First-principles data

orthorhombic InGaN2 [#33] by r2SCAN => ρ 6.63 g/cm³, decomposition energy ΔEd (compound minus competing phases) 16 meV atom⁻¹, cohesive energy of the solid 4.06 eV atom⁻¹
TbCuSi2 [Cmcm] by r2SCAN => energy of adsorption of H2O (r²SCAN meta-GGA) -0.87 eV, energy of adsorption of NH3 (r²SCAN meta-GGA) -1.09 eV, r2SCAN adsorption energy difference (H2O minus NH3) 0.221 eV
perovskite NaSbO3, (120) slab by r2SCAN => E_surf 1.43 J m-2
Ca5In2Sb6 [Pbam] by HSE06 => calculated minimum direct band gap 0.65 eV, calculated energy gap including spin-orbit interaction 0.57 eV; vs measured: optical gap = 0.64 eV (Ca5Ga2As6 type, optical absorption), band gap = 0.64 eV (orthorhombic)
K4Fe4(PO4)5 [Cc] by r²SCAN+U => ρ 3.14 g/cm³, decomposition energy ΔEd (compound minus competing phases) 0 meV atom⁻¹
zinc-blende AlAs [#216] by HSE06 => calculated Eg 2.08 eV; vs measured: band gap = 2.15 eV (300 K)
La7Ir5 [C2/m] by r2SCAN => modulus of rigidity (G) 21 GPa, elastic modulus 58 GPa
tetragonal Nb2Si [#140] by PBEsol => atomic volume 16.0 Å³ per atom
tetragonal TiRhCu2 [#139] by r2SCAN => magnetization M 0.00 μB per atom
trigonal KSr2ScSi2O8 [#164] by a search for hops corrected in HSE06 (with a learned potential, which alone relaxed some or all structures) => hydrogen interstitial migration energy along the most favorable pathway (HSE06) 0.628 eV
LaNi4Zn8 [I4/mmm], (110) surface, no spin by r2SCAN => E_surf 1.36 J m-2
trigonal BaZn2V2O8 [#147], neutral vacant O site by r²SCAN+U => vacancy-induced change in total magnetic moment 0.00 μ_B
Sr15HgCo8Nb8O48 [I-4], (110) surface, no spin by r²SCAN+U => E_surf 1.33 J m-2
MgBe2Se3 [Cc] by r2SCAN => atomic volume 19.9 Å³ per atom
tetragonal Tc5Si3 [#140], (110) slab by r2SCAN => E_surf 2.32 J m-2
triclinic Ag16ScAl15Se8S24 [#1] by r²SCANh => calculated Eg 2.98 eV
monoclinic Ba2Sn3O8 [#12] by r2SCAN => bulk modulus K 106 GPa
monoclinic ScNb3O9 [#11], (100) slab by r2SCAN => E_surf 0.47 J m-2
monoclinic NaGaP [#12] by r²SCAN+rVV10 => ρ 3.15 g/cm³, decomposition energy ΔEd (compound minus competing phases) 54 meV atom⁻¹, cohesive energy of the solid 3.01 eV atom⁻¹
chalcopyrite-type BeSiP2 by r²SCAN+rVV10 => E_f -0.45 eV atom⁻¹
orthorhombic GdRu2Si [#63] by r2SCAN => ρ 9.66 g/cm³, decomposition energy ΔEd (compound minus competing phases) 176 meV atom⁻¹, cohesive energy of the solid 5.83 eV atom⁻¹, N(EF) 0.77 per eV per atom
Cs2TiTe3O12 [R-3m] by r2SCAN => atomic volume 14.7 Å³ per atom
tetragonal HoPd5Si [#123], (113) slab by r2SCAN => E_surf 1.75 J m-2
rhombohedral ZnInPTe [#160] by r²SCAN+rVV10 => ρ 5.26 g/cm³, decomposition energy ΔEd (compound minus competing phases) 7 meV atom⁻¹, cohesive energy of the solid 3.03 eV atom⁻¹